Compound & System & Theory & Remark & Result \\
\hline
a-HfO2 with an OH site density of 6.7 sites/nm² & tetrakis(dimethylamido)hafnium adsorbed on a full inhibitor layer of 1,2-ethanedithiol (bound by ethanedithiol + OH* → C2H5S2* + H2O; 3.3 per nm²), in-plane cell area 1.19 nm² & optB88-vdW//r²SCAN+rVV10 & not checked against measurements; one patch of a glass that a learned potential made & molecular adsorption energy, E(surface + molecule) − E(surface) − E(molecule) -1.04 eV \\
bare TiN(100) & (1,3-cyclohexadiene)(p-cymene)ruthenium adsorbed on a full inhibitor layer of bis(dimethylamino)dimethylsilane (bound by SiMe2(NMe2)2 → SiC4H12N* + C2H6N*; 1.1 per nm²), less one molecule per cell,, 1.78 nm² cell & r²SCAN+rVV10 & not checked against measurements & molecular adsorption energy, E(surface + molecule) − E(surface) − E(molecule) -1.36 eV \\
Ru(0001) surface covered by a quarter monolayer of oxygen on hcp sites in a (2×2) pattern & reaction [C6H5N]H* + Hf(NMe2)4 → [C6H5N]Hf(NMe2)3* + HNMe2 (Hf(NMe2)4 = tetrakis(dimethylamido)hafnium) at a full inhibitor layer of aniline (bound by aniline → C6H6N* + ½ H2; 4.0 per nm²), A = 1.76 nm², P = 10 Pa & transition-state theory on r²SCAN+rVV10 & not checked against measurements; from a constrained structure, not a true saddle; the final products' energy is unknown; with estimated vibrations & log₁₀ of the net reaction rate per surface site (s⁻¹) at 150 °C, side reactions ignored -47.4; log₁₀ of the net reaction rate per surface site (s⁻¹) at 250 °C, side reactions ignored -39.4; log₁₀ of the net reaction rate per surface site (s⁻¹) at 350 °C, side reactions ignored -33.9 \\
a-SiO2 surface covered with fluorine at 4.1 atoms/nm² & reaction Ru(PhEt)(Et-chd) → Ru(PhEt)* + Et-chd (Ru(PhEt)(Et-chd) = (1-ethyl-1,4-cyclohexadiene)(ethylbenzene)ruthenium), in-plane cell area 1.45 nm² & rev-vdW-DF2//r²SCAN+rVV10 & r2SCAN+rVV10 missed its lab check on barriers; a higher saddle may lie on the way; a lower path may exist; a structure isn't fully relaxed; an unconfirmed saddle; crowded by its periodic images; one patch of a glass that a learned potential made; the slab has a lower form & activation energy Ea referenced to the adsorbed state 2.02 eV \\
Cu(111) (clean surface) & HfCl4 adsorbed on a full inhibitor layer of 1,3-diisopropylimidazol-2-ylidene (bound by IiPr → IiPr*; 1.3 per nm²), in-plane cell area 1.48 nm² & optB88-vdW//r²SCAN+rVV10 & not checked against measurements; it binds more strongly between the inhibitors & molecular adsorption energy, E(surface + molecule) − E(surface) − E(molecule) -0.68 eV \\
W(110) (clean surface) & reaction Mo(NMe2)4 → Mo(NMe2)3* + NMe2* (Mo(NMe2)4 = tetrakis(dimethylamido)molybdenum) at a full inhibitor layer of butanethiol (bound by BuSH → C4H9S* + ½ H2; 6.1 per nm²), A = 1.48 nm², P = 10 Pa & transition-state theory on optB88-vdW//r²SCAN+rVV10 & not checked against measurements; a surface atom is drawn up, over an unknown barrier; from a constrained structure, not a true saddle; the final products' energy is unknown; with estimated vibrations & log₁₀ of the net reaction rate per surface site (s⁻¹) at 150 °C, side reactions ignored -105.1; log₁₀ of the net reaction rate per surface site (s⁻¹) at 250 °C, side reactions ignored -86.2; log₁₀ of the net reaction rate per surface site (s⁻¹) at 350 °C, side reactions ignored -73.4 \\